Computed values

| crystal | symmetry | case | theory | result |
|---|---|---|---|---|
| C11b WSi$_{2}$ | - | dilute Ge dopant | r2SCAN | heat of solution of Ge 0.35 eV; heat of solution of Ge at saturation 0.35 eV; change of volume by one atom of Ge 2.5 Å³ |
| palladium tungsten selenide PdW$_{7}$Se$_{16}$ | No. 1 | - | r2SCAN+rVV10 | net magnetic moment 0.0 μB per atom |